Computed values

reaction Al(CH3CH(CH2)CH3)2(Me-amd)* → Al(CH3CH(CH2)CH3)2* + Me-amd* on Al-terminated RuAl(100), Me-amd: N,N'-dimethylacetamidinate by harmonic transition-state theory on r2SCAN+rVV10//rev-vdW-DF2 (remark: the same calculation in rev-vdW-DF2 missed its lab check on barriers; no saddle was found on the path) => log10 of the forward rate constant in s⁻¹ (200 °C) 9.6, log10 of the forward rate constant in s⁻¹ (300 °C) 10.4, log10 of the forward rate constant in s⁻¹ (400 °C) 11.0, log10 of the backward rate constant in s⁻¹ (300 °C, per site at unit coverages) 8.5, log10 of the reaction probability per collision from the gas (300 °C) 0.0
reaction H2* + Cl* → HCl* + H* on Si-terminated MnP-type RhSi(011) (axes b < a < c) by harmonic transition-state theory on optB88-vdW//rev-vdW-DF2 (remark: the same calculation in rev-vdW-DF2 missed its lab check on barriers) => log10 of the forward rate constant in s⁻¹ (200 °C, per site at unit coverages) -1.3, log10 of the forward rate constant in s⁻¹ (300 °C, per site at unit coverages) 0.6, log10 of the forward rate constant in s⁻¹ (400 °C, per site at unit coverages) 1.9, log10 of the backward rate constant in s⁻¹ (300 °C, per site at unit coverages) 9.8
surface reaction cyclo[C(CH₂CH₃)(SiCl₃)CHCHCHCH](ads) → cyclo[C(CH₂CH₃)(SiCl₂)CHCHCHCH](ads) + Cl(ads) on NiSi(111) with mixed Ni/Si termination by harmonic transition-state theory on RPBE//rev-vdW-DF2 => log10 of the forward rate constant in s⁻¹ (200 °C) -1.6, log10 of the forward rate constant in s⁻¹ (300 °C) 1.0, log10 of the forward rate constant in s⁻¹ (400 °C) 2.9, log10 of the backward rate constant in s⁻¹ (300 °C, per site at unit coverages) -10.9, log10 of the reaction probability per collision from the gas (300 °C) -18.8
reaction of adsorbed ZnCl with adsorbed H to form adsorbed Zn and adsorbed HCl on Ir(111) by harmonic transition-state theory on r2SCAN+rVV10//rev-vdW-DF2 (remark: the same calculation in rev-vdW-DF2 missed its lab check on barriers; no saddle was found on the path) => log10 of the forward rate constant in s⁻¹ (200 °C, per site at unit coverages) -3.4, log10 of the forward rate constant in s⁻¹ (300 °C, per site at unit coverages) -0.2, log10 of the forward rate constant in s⁻¹ (400 °C, per site at unit coverages) 2.0, log10 of the backward rate constant in s⁻¹ (300 °C, per site at unit coverages) 12.8
cyclo[CCH(O)CH₂CH₂CCHCH₂CH₂]* → cyclo[CCH(O)CH₂CH₂CCHCH₂CH]* + H* on Rh(211) by harmonic transition-state theory on RPBE//rev-vdW-DF2 => log10 of the forward rate constant in s⁻¹ (200 °C) 11.0, log10 of the forward rate constant in s⁻¹ (300 °C) 11.4, log10 of the forward rate constant in s⁻¹ (400 °C) 11.7, log10 of the backward rate constant in s⁻¹ (300 °C, per site at unit coverages) 6.1
SiClCH₃(ads) → SiCH₃(ads) + Cl(ads) on the Cu(111) surface by harmonic transition-state theory on optB88-vdW//rev-vdW-DF2 (remark: the same calculation in rev-vdW-DF2 missed its lab check on barriers) => log10 of the forward rate constant in s⁻¹ (200 °C) 9.1, log10 of the forward rate constant in s⁻¹ (300 °C) 9.7, log10 of the forward rate constant in s⁻¹ (400 °C) 10.1, log10 of the backward rate constant in s⁻¹ (300 °C, per site at unit coverages) 9.8
dissociation step *CC(O)CO → *CCO + *CO on the (111) facet of Mo by harmonic transition-state theory on RPBE//rev-vdW-DF2 => log10 of the forward rate constant in s⁻¹ (200 °C) 8.4, log10 of the forward rate constant in s⁻¹ (300 °C) 9.3, log10 of the forward rate constant in s⁻¹ (400 °C) 9.9, log10 of the backward rate constant in s⁻¹ (300 °C, per site at unit coverages) -0.3
surface step CH₃C(CH₂)CC(CH₂)CH₃* + O* → CH₃C(CH)CC(CH₂)CH₃* + OH* on the (10-11) face of ruthenium by harmonic transition-state theory on optB88-vdW//rev-vdW-DF2 (remark: the same calculation in rev-vdW-DF2 missed its lab check on barriers) => log10 of the forward rate constant in s⁻¹ (200 °C, per site at unit coverages) 1.8, log10 of the forward rate constant in s⁻¹ (300 °C, per site at unit coverages) 3.8, log10 of the forward rate constant in s⁻¹ (400 °C, per site at unit coverages) 5.3, log10 of the backward rate constant in s⁻¹ (300 °C, per site at unit coverages) 5.6
CH₂CN(ads) → CHCN(ads) + H(ads) on the Co(0001) surface by harmonic transition-state theory on r2SCAN+rVV10//rev-vdW-DF2 (remark: the same calculation in rev-vdW-DF2 missed its lab check on barriers) => log10 of the forward rate constant in s⁻¹ (200 °C) 4.2, log10 of the forward rate constant in s⁻¹ (300 °C) 5.8, log10 of the forward rate constant in s⁻¹ (400 °C) 6.8, log10 of the backward rate constant in s⁻¹ (300 °C, per site at unit coverages) 5.0
the reaction SiH2Cl* → SiH2* + Cl* on Si/Ti-terminated C54-TiSi2(131) (axes a < b < c) by harmonic transition-state theory on r2SCAN+rVV10//rev-vdW-DF2 (remark: the same calculation in rev-vdW-DF2 missed its lab check on barriers) => log10 of the forward rate constant in s⁻¹ (200 °C) 10.0, log10 of the forward rate constant in s⁻¹ (300 °C) 10.6, log10 of the forward rate constant in s⁻¹ (400 °C) 10.9, log10 of the backward rate constant in s⁻¹ (300 °C, per site at unit coverages) 1.8
Al(N(CH₃)₂)(CH₃)(ad) dissociation to Al(N(CH₃)₂)(ad) + CH₃(ad) over Al₃Ta(110) with Al termination by harmonic transition-state theory on r2SCAN+rVV10//rev-vdW-DF2 (remark: the same calculation in rev-vdW-DF2 missed its lab check on barriers) => log10 of the forward rate constant in s⁻¹ (200 °C) -0.1, log10 of the forward rate constant in s⁻¹ (300 °C) 2.0, log10 of the forward rate constant in s⁻¹ (400 °C) 3.5, log10 of the backward rate constant in s⁻¹ (300 °C, per site at unit coverages) 10.8
the reaction AlH(CH3)* → Al(CH3)* + H* on Al/Ni-terminated NiAl(110) by harmonic transition-state theory on r2SCAN+rVV10//rev-vdW-DF2 (remark: the same calculation in rev-vdW-DF2 missed its lab check on barriers) => log10 of the forward rate constant in s⁻¹ (200 °C) 12.7, log10 of the forward rate constant in s⁻¹ (300 °C) 12.8, log10 of the forward rate constant in s⁻¹ (400 °C) 12.9, log10 of the backward rate constant in s⁻¹ (300 °C, per site at unit coverages) 11.2
Ta(NH₃)F₃* → Ta(NH₂)(HF)F₂* on the N-terminated ε-TaN(10-11) surface by harmonic transition-state theory on RPBE//rev-vdW-DF2 (remark: the saddle has no imaginary mode on a rigid slab; a lower path, on which other bonds change too, may exist) => log10 of the forward rate constant in s⁻¹ (200 °C) -7.4, log10 of the forward rate constant in s⁻¹ (300 °C) -3.8, log10 of the forward rate constant in s⁻¹ (400 °C) -1.3, log10 of the backward rate constant in s⁻¹ (300 °C) 6.7
chlorine transfer from cyclo[CH(SiCl₂)CHCHCHCH]* to the Sc/Si-terminated ScSi(010) surface (forming cyclo[CH(SiCl)CHCHCHCH]* + Cl*, axes c < a < b) by harmonic transition-state theory on optB88-vdW//rev-vdW-DF2 (remark: the same calculation in rev-vdW-DF2 missed its lab check on barriers; the program warned about an electronic state; the saddle is mainly another motion than the bond's breaking; further bonds break past the saddle) => log10 of the forward rate constant in s⁻¹ (200 °C) 7.8, log10 of the forward rate constant in s⁻¹ (300 °C) 8.7, log10 of the forward rate constant in s⁻¹ (400 °C) 9.2, log10 of the backward rate constant in s⁻¹ (300 °C, per site at unit coverages) 10.4
the reaction Mo(NH2)(CO)* → Mo(NH2)* + CO* on Mo/N-terminated β-Mo2N(001) by harmonic transition-state theory on RPBE//rev-vdW-DF2 => log10 of the forward rate constant in s⁻¹ (200 °C) 7.2, log10 of the forward rate constant in s⁻¹ (300 °C) 8.2, log10 of the forward rate constant in s⁻¹ (400 °C) 9.0
the reaction WCl4* → WCl3* + Cl* on W(110) by harmonic transition-state theory on rev-vdW-DF2 (remark: this method missed its lab check on barriers; further bonds break past the saddle) => log10 of the forward rate constant in s⁻¹ (200 °C) 12.6, log10 of the forward rate constant in s⁻¹ (300 °C) 12.6, log10 of the forward rate constant in s⁻¹ (400 °C) 12.6, log10 of the backward rate constant in s⁻¹ (300 °C, per site at unit coverages) 8.1